First-principles data

compound, system, method, remark, result
pristine Ru(0001), "reaction Ru(tmm)(CO)3 → C7H5O3Ru* + H* (by C-H scission; Ru(tmm)(CO)3 = tricarbonyl(trimethylenemethane)ruthenium) at a full inhibitor layer of ethanethiol (bound by EtSH → C2H5S* + ½ H2; 6.3 per nm²), A = 1.57 nm², P = 10 Pa", transition-state theory on r2SCAN+rVV10, "not checked against measurements; a higher saddle may lie on the way; assumes that the H is carried off; the inhibitors move aside, over an unknown barrier; with estimated vibrations", "log10 of the site-normalized net reaction rate in s⁻¹ at 150 °C, with competing channels neglected -31.2; log10 of the site-normalized net reaction rate in s⁻¹ at 250 °C, with competing channels neglected -25.5; log10 of the site-normalized net reaction rate in s⁻¹ at 350 °C, with competing channels neglected -21.6"
amorphous Si₃N₄ surface with 4.3 NH₂ and 4.3 NH groups per nm² after MoOF₄ reacts with N-H* to form N-MoOF₃* and release HF, "reaction MoOF3* + H2 → MoHF3(OH)*, A = 1.16 nm², P = 10 Pa", transition-state theory on rev-vdW-DF2//r2SCAN+rVV10, "not checked against measurements; its edge-sharing tetrahedra may be unusually reactive; one patch of a glass that a learned potential made; the product can fall back, so it assumes a further step that takes 1 s; the slab has a lower form; with estimated vibrations", "log10 of the site-normalized net reaction rate in s⁻¹ at 150 °C, with competing channels neglected -26.8; log10 of the site-normalized net reaction rate in s⁻¹ at 250 °C, with competing channels neglected -23.6; log10 of the site-normalized net reaction rate in s⁻¹ at 350 °C, with competing channels neglected -21.4; log10 of the site-normalized net reaction rate in s⁻¹ at 450 °C, with competing channels neglected -19.9"
"methylated a-SiO₂ representing SiOCH, with surface densities of 2.8 nm⁻² for Si-CH₃ and 1.4 nm⁻² for OH", "reaction O-H* + SiH3Cl → O-SiH2Cl* + H2, A = 1.45 nm², P = 10 Pa", transition-state theory on r2SCAN+rVV10, this method missed its lab check on sticking probabilities; one patch of a glass that a learned potential made; the slab may have a lower form; with estimated vibrations, "log10 of the site-normalized net reaction rate in s⁻¹ at 150 °C, with competing channels neglected -11.9; log10 of the site-normalized net reaction rate in s⁻¹ at 250 °C, with competing channels neglected -9.6; log10 of the site-normalized net reaction rate in s⁻¹ at 350 °C, with competing channels neglected -8.0; log10 of the site-normalized net reaction rate in s⁻¹ at 450 °C, with competing channels neglected -6.8"
amorphous Al₂O₃ with 7.2 OH/nm², "reaction [CHO2]* + Mo(CO)6 → [CHO2]Mo(CO)5* + CO at a full inhibitor layer of HCOOH (bound by HCOOH + OH* → CHO2* + H2O; 4.5 per nm²), A = 1.11 nm², P = 10 Pa", transition-state theory on HSE06-D3(BJ)//r2SCAN+rVV10, not checked against measurements; one patch of a glass that a learned potential made; the slab has a lower form; with estimated vibrations, "log10 of the site-normalized net reaction rate in s⁻¹ at 150 °C, with competing channels neglected -9.3; log10 of the site-normalized net reaction rate in s⁻¹ at 250 °C, with competing channels neglected -7.5; log10 of the site-normalized net reaction rate in s⁻¹ at 350 °C, with competing channels neglected -6.3"
pristine W(110), "reaction [C5H7O2]* + Ta(NMe2)5 → NMe2* + [C5H7O2]Ta(NMe2)4* (Ta(NMe2)5 = pentakis(dimethylamido)tantalum) at a full inhibitor layer of acetylacetone (enol) (bound by Hacac → C5H7O2* + ½ H2; 2.7 per nm²), less one molecule per cell,, A = 1.48 nm², P = 10 Pa", transition-state theory on rev-vdW-DF2//r2SCAN+rVV10, "not checked against measurements; from a constrained structure, not a true saddle; the final products' energy is unknown; with estimated vibrations", "log10 of the site-normalized net reaction rate in s⁻¹ at 150 °C, with competing channels neglected -35.2; log10 of the site-normalized net reaction rate in s⁻¹ at 250 °C, with competing channels neglected -29.7; log10 of the site-normalized net reaction rate in s⁻¹ at 350 °C, with competing channels neglected -25.9"